First-principles data

magnesium aluminium oxide (R3m, #160) was studied in DFT-r2SCAN, where its ΔE (vs. Fd-3m phase) equals 47.65 meV atom⁻¹.